First-principles data

amorphous SiO2 with 1.4 free OH per nm², one impact of a neutral 25 eV Ne atom, incident along the normal, on a line that passes 0.34 Å from O 0.6 Å below the top and 1.46 Å from Si 1.2 Å below the top, slab at 0 K by r2SCAN molecular dynamics (remark: not checked against measurements; one trajectory, not a mean; a learned potential made the glass) => polar exit angle θ_f of scattered Ne, measured from the normal 52 °, angular deflection of the scattered neon from its initial direction 128 °